* Ba3Hf2O7 (space group I4/mmm): an optimally tuned hybrid (PBE-based) tuned short-range exact-exchange mixing parameter 24.8 %, position variance ⟨r²⟩ − ⟨r⟩² of the tuning Wannier function 1.73 Å²
* Cs2NaYI6 (space group Fm-3m): an optimally tuned hybrid (PBE-based) tuned short-range exact-exchange mixing parameter 49.7 %, position variance ⟨r²⟩ − ⟨r⟩² of the tuning Wannier function 2.51 Å²
* KZnP (space group P63/mmc): an optimally tuned hybrid (PBE-based) tuned short-range exact-exchange mixing parameter 23.7 %, position variance ⟨r²⟩ − ⟨r⟩² of the tuning Wannier function 3.56 Å²
* RbPF6 (space group P63mc): an optimally tuned hybrid (PBE-based) tuned short-range exact-exchange mixing parameter 54.8 %, position variance ⟨r²⟩ − ⟨r⟩² of the tuning Wannier function 3.12 Å²
* CaMg3Zn2P4 (space group P-3m1): an optimally tuned hybrid (PBE-based) tuned short-range exact-exchange mixing parameter 23.8 %, position variance ⟨r²⟩ − ⟨r⟩² of the tuning Wannier function 3.12 Å²
* CsH3 (space group R3m): an optimally tuned hybrid (PBE-based) tuned short-range exact-exchange mixing parameter 36.5 %, position variance ⟨r²⟩ − ⟨r⟩² of the tuning Wannier function 2.89 Å²
* LiBaF3 (lithium barium fluoride) (space group Pm-3m): an optimally tuned hybrid (PBE-based) tuned short-range exact-exchange mixing parameter 42.6 %, position variance ⟨r²⟩ − ⟨r⟩² of the tuning Wannier function 0.94 Å²
* GaOCl (gallium oxychloride) (space group Pca2_1): an optimally tuned hybrid (PBE-based) tuned short-range exact-exchange mixing parameter 47.5 %, position variance ⟨r²⟩ − ⟨r⟩² of the tuning Wannier function 1.30 Å²
* LuBiSe3 (space group C2/m): an optimally tuned hybrid (PBE-based) tuned short-range exact-exchange mixing parameter 31.8 %, position variance ⟨r²⟩ − ⟨r⟩² of the tuning Wannier function 2.47 Å²
* CsPF6 (space group Pa-3): an optimally tuned hybrid (PBE-based) tuned short-range exact-exchange mixing parameter 54.1 %, position variance ⟨r²⟩ − ⟨r⟩² of the tuning Wannier function 3.04 Å²
* double perovskite NaBa2IO6: an optimally tuned hybrid (PBE-based) tuned short-range exact-exchange mixing parameter 26.4 %, position variance ⟨r²⟩ − ⟨r⟩² of the tuning Wannier function 1.58 Å²
* CsH3F4 (space group R3c): an optimally tuned hybrid (PBE-based) tuned short-range exact-exchange mixing parameter 45.1 %, position variance ⟨r²⟩ − ⟨r⟩² of the tuning Wannier function 2.21 Å²
* ZnAl2Se4 (zinc aluminum selenide) (space group Amm2): an optimally tuned hybrid (PBE-based) tuned short-range exact-exchange mixing parameter 40.1 %, position variance ⟨r²⟩ − ⟨r⟩² of the tuning Wannier function 2.30 Å²
* Li4PbO4 (space group Cmcm): an optimally tuned hybrid (PBE-based) tuned short-range exact-exchange mixing parameter 24.7 %, position variance ⟨r²⟩ − ⟨r⟩² of the tuning Wannier function 1.05 Å²
* LiNbMoO6 (space group P-4): an optimally tuned hybrid (PBE-based) tuned short-range exact-exchange mixing parameter 20.4 %, position variance ⟨r²⟩ − ⟨r⟩² of the tuning Wannier function 1.15 Å²
* KCuHfS3 (space group Cmcm): an optimally tuned hybrid (PBE-based) tuned short-range exact-exchange mixing parameter 22.7 %, position variance ⟨r²⟩ − ⟨r⟩² of the tuning Wannier function 0.70 Å²
* WCl6 (space group Cm): an optimally tuned hybrid (PBE-based) tuned short-range exact-exchange mixing parameter 36.0 %, position variance ⟨r²⟩ − ⟨r⟩² of the tuning Wannier function 5.08 Å²
* K2GeBr6 (space group Fm-3m): an optimally tuned hybrid (PBE-based) tuned short-range exact-exchange mixing parameter 37.6 %, position variance ⟨r²⟩ − ⟨r⟩² of the tuning Wannier function 8.12 Å²
* Sr2RhH5 (space group P4/nmm): an optimally tuned hybrid (PBE-based) tuned short-range exact-exchange mixing parameter 24.4 %, position variance ⟨r²⟩ − ⟨r⟩² of the tuning Wannier function 3.40 Å²
* Cs2AgIBr2 (space group Pnma): an optimally tuned hybrid (PBE-based) tuned short-range exact-exchange mixing parameter 48.2 %, position variance ⟨r²⟩ − ⟨r⟩² of the tuning Wannier function 2.76 Å²
* Cs2SrI2Cl2 (space group I4/mmm): an optimally tuned hybrid (PBE-based) tuned short-range exact-exchange mixing parameter 54.1 %, position variance ⟨r²⟩ − ⟨r⟩² of the tuning Wannier function 2.66 Å²
* NaCl-type silver(I) iodide: an optimally tuned hybrid (PBE-based) tuned short-range exact-exchange mixing parameter 34.3 %, position variance ⟨r²⟩ − ⟨r⟩² of the tuning Wannier function 2.62 Å²
* defect chalcopyrite mercury thiogallate: an optimally tuned hybrid (PBE-based) tuned short-range exact-exchange mixing parameter 26.2 %, position variance ⟨r²⟩ − ⟨r⟩² of the tuning Wannier function 2.39 Å²
* CaMgZnAs2 (space group P2/m): an optimally tuned hybrid (PBE-based) tuned short-range exact-exchange mixing parameter 27.8 %, position variance ⟨r²⟩ − ⟨r⟩² of the tuning Wannier function 3.27 Å²